Calculated properties

reaction Ru(CH3)Cp(CO)2* → Ru(CH3)(CO)2* + (Cp)* on Ru(0001) precovered with 7.5 NH per nm², cell cross-section 1.59 nm^2 / harmonic transition-state theory on rev-vdW-DF2 (remark: this method missed its lab check on clean surfaces' barriers; the layer has a lower arrangement that the search missed; DFT didn't follow the whole path; an earlier saddle may be higher; may be too fast, as any rise to the separated fragments isn't counted) / log10 of the rate constant of the forward reaction in s⁻¹ at 200 °C: -4.5 / log10 of the rate constant of the forward reaction in s⁻¹ at 300 °C: -1.5 / log10 of the rate constant of the forward reaction in s⁻¹ at 400 °C: 0.7 / log10 of the reactive uptake coefficient at 300 °C, excluding site blocking by the layer: -1.7
Ge(110), with one H on each top Ge atom, etch step (*Ge)(*GeH)2Ge• + HF(g) → (*Ge)(*GeH)2GeF + H(g) (the dangling bond taking F from HF), 1.36 nm² cell / r2SCAN+rVV10 / new germanium–fluorine bond length in the product: 1.77 angstrom
the reaction Ti(N(CH3)2)3Cp(g) + 2 SiHCl3(g) + 8 H2(g) → TiSi2(s) + 3 HCN(g) + 8 CH4(g) + 6 HCl(g) / RPBE//rev-vdW-DF2 (remark: this method missed its lab check, putting depositions too far uphill) / reaction energy (electronic): 0.49 eV / ΔrG at 200 °C, pi = 1 bar for every gas: -3.82 eV / ΔrG at 300 °C, pi = 1 bar for every gas: -4.78 eV / ΔrG at 400 °C, pi = 1 bar for every gas: -5.72 eV
molybdenum monocarbide (P-6m2), vacancy-assisted Cr migration, on the Mo sublattice, in a pair with one Mo vacancy / RPBE on r2SCAN geometries (remark: not checked against measurements; activation energies built on it missed their lab check) / migration barrier within the (001) plane: 2.94 eV / upper-bound activation energy for migration in three dimensions: 3.25 eV / peak energy of the highest impurity–vacancy exchange step, measured from the most strongly bound impurity–vacancy pair: 2.54 eV
transition state of the gas-phase ligand exchange Ir(acac)(cod) + TiCl4 → Ir(cod)Cl + Ti(acac)Cl3, singlet path, step 2 of 2; acac: acetylacetonate, cod: 1,5-cyclooctadiene / ωB97X-D3(BJ) / interatomic distance R(Ir-O) for the bond cleaved during the reaction: 2.17 angstrom / bond order (Mayer) of the Ir–O bond broken on going from reactants to products: 0.26 / interatomic distance R(Ti-Cl) for the bond cleaved during the reaction: 3.57 angstrom / bond order (Mayer) of the Ti–Cl bond broken on going from reactants to products: 0.07 / distance between the Ir and Cl atoms that become bonded in the reaction: 2.34 angstrom / Mayer bond order of the new Ir–Cl bond made by the reaction: 0.72
HfO2(001) (monoclinic, clean surface), surface Hf atom (bonded to 6 O, and to N of the adsorbate; 1.1 Å below the adsorbate-free surface's top heavy atom) beside reacted SiMe3(NHSiMe3) (split into C3H10NSi (on Hf) and C3H9Si (on O)), surface coverage 0.95 nm⁻² / r2SCAN ΔSCF on r2SCAN+rVV10 geometries (remark: its lab check passed, but had no case like this; the surface is metastable, as it has a lower form; its calibration, in a metal, may not carry over; other products may be lower; less sure for a transition metal in a compound) / Hf 4f7/2 binding energy (referenced to the vacuum level of the adsorbate-free surface, calibrated to one measured line): 21.91 eV
AlN(10-10), with one F on each top Al and one H on each top N, Cl atom (bonded to Al of the surface; accepting an H bond from N) of reacted BCl3 (split into BCl2F (with F from the slab, with no bond to the surface) and Cl (on Al)), surface coverage 1.08 nm⁻² / r2SCAN on r2SCAN+rVV10 geometries (remark: other products may be lower) / ground-state q_Bader(Cl): -0.79 e / Bader charge on Cl in the core-hole state, including the charge of the hole: 0.02 e / screening electrons gained by the adsorbate with the core hole (Bader count, which overstates charge transfer): 0.16
amorphous ternary oxide containing indium and gallium in a mole ratio of 1 to 5, In atom (bonded to 5 O and 1 H; to 5 O without the defect; 1.88 Å from the defect) at an O vacancy holding one H (charge -1; as H on metal; the missing O was bonded to 1 In and 2 Ga; nearest metals In at 1.9 Å, Ga at 2.0 Å, Ga at 2.8 Å, Ga at 3.5 Å and Ga at 3.6 Å) / HSE06 on r2SCAN geometries (remark: such values missed their lab check, which had only other elements; a learned potential made the glass; it may ionize in a larger cell; metals trap two of the electrons, and in HSE06 such forms are almost never as stable as charge +1) / C_Q (e²qQ/h) of ¹¹⁵In: 271 MHz
an As vacancy near the interface of HfO2 on In-terminated InAs(001), 5.0 Å into the InAs from interface 1, the upper cation-terminated (001) face of InAs against HfO2, at a site bonded to 4 In, Fermi level at the VBM of InAs, against grey As / HISS (remark: one site in one model; not checked against measurements) / E_form(q = +3): 1.93 eV / E_form(q = +2): 2.35 eV / E_form(q = +1): 2.24 eV / E_form(q = 0): 3.25 eV / E_form(q = -1): 4.03 eV / E_form(q = -2): 5.37 eV
centrosymmetric orthorhombic (Pbcn) HfO2 with Ba dopants on 3.12% and Ta dopants on 6.25% of the metal sites, no applied stress, one SQS realization with cell contents Hf29Ta2BaO64 / r2SCAN+rVV10 (remark: not checked against measurements) / ΔE vs. Pca2_1: 43.5 meV per formula unit
gaseous GeH2(CO), name: carbonyldihydridogermanium / G0W0@ωB97X-D3(BJ)//ωB97X-D3(BJ) (remark: not checked against measurements) / ionization energy of occupied level 6, counted from the highest, degenerate levels grouped: 20.3 eV / ionization energy of occupied level 7, counted from the highest, degenerate levels grouped: 36.3 eV
hexagonal lanthanum sesquioxide (P-3m1), Ta_i / HSE06 (remark: a lower state may be missing; this method missed its lab check) / lowest value of q among the stable charge states: -1 e